PBE predicts that HfZr2SiO8 (Cmm2) has an E_form of -3.15 eV atom⁻¹.
rev-vdW-DF2 predicts that GeBi2Sb2Te7 (P-3m1, No. 164) ((0001) biaxial strain, ε = +1%) has an average volume per atom of 33.0 Å³ per atom.
PBE0 predicts that In2AlSb2As (P3m1, No. 156) (remark: doubtful: the run may have ended in a false, metastable or unconverged electronic or spin state) has a computed minimum direct band gap of 0.459 eV.
In experiments on unstrained NaBr (NaCl structure, Fm-3m), the band gap is 7.5 eV (approximate value). WC gives rock-salt NaBr (Fm-3m, No. 225) (uniaxial [001] strain of +1%) a computed minimum direct band gap of 3.934 eV.
PBE predicts that Ag6SiMoO8 (R3, No. 146) (remark: doubtful) has a low-frequency dielectric constant of 9.4.
WC gives Mo7CrN8 (P3m1, No. 156) ((0001) biaxial strain, ε = +1.2%) (remark: doubtful: the average over energy may be far from the value at the Fermi level itself, and can even change the other way) an average DOS within approximately ±0.4 eV of the Fermi level of 0.428 states/eV per atom.
PBE gives NbRu (P4/mmm) (-1.2% uniaxial strain along [110]) an average DOS within approximately ±0.2 eV of the Fermi level of 1.190 states/eV per atom, an average band velocity magnitude at EF of 4.541 10⁵ m/s and a σ (uniaxial, tension positive) of -1.901 GPa.
r2SCAN gives HfV2W3 (Cmmm, No. 65) (remark: doubtful: it includes the strain energy of another functional's geometry) an E_form of 0.08 eV atom⁻¹.
PBE predicts that fluorite-type RuO2 (remark: doubtful: it includes the strain energy of another functional's geometry) has an energy difference ΔE vs. the rutile-type polymorph of 207.4 meV atom⁻¹.
PBE predicts that CdMgW2O8 (P2, No. 3) has a ⟨d⟩ from the Mg site to its 4 NNs of 2.124 Å.
SCAN gives SrIr2 (Fd-3m) (-3.6% uniaxial strain along [111]) (remark: doubtful: the average over energy may be far from the value at the Fermi level itself, and can even change the other way) an average DOS within approximately ±0.2 eV of the Fermi level of 1.049 states/eV per atom.
PBE gives SrSn2Si2 (P-3m1) (+2.25% uniaxial strain along [0001], other dimensions held) a mean nearest-neighbour (NN) spacing of 2.853 Å, a minimum distance from Sn to its nearest neighbors of 2.732 Å and a maximum first-shell Sn–neighbour separation r_max of 2.817 Å.
r2SCAN predicts that a two-dimensional (2D) nanosheet of CoCl2 (uniaxially strained in-plane by +2%, normal to a shortest lattice vector) has a net spin moment of 1.00 μ_B/atom.
PBEsol gives L12 Ni3Mn (Pm-3m) (remark: doubtful) an average band velocity magnitude at EF of 2.316 10⁵ m/s.
PBEsol gives SnGe2SiO8 (P-1, No. 2) ((001) biaxial strain, ε = +1%) an average volume per atom of 9.8 Å³ per atom.
MACE-MPA-0 (machine-learned potential) gives CaZn2S2Te (Imm2) (remark: without LO-TO splitting) a maximum zone-center phonon frequency (no LO-TO splitting) of 280 cm^-1.